Simulation summary

According to DFT-r2SCAN, the (210) surface of Mn3Si (Pm-3n) has a specific surface energy of 1.53 J/m^2.
At the r2SCAN+U level, zinc cobaltite (ZnCo₂O₄) (Imma) (spin-unpolarized) shows a bulk modulus of 193 GPa.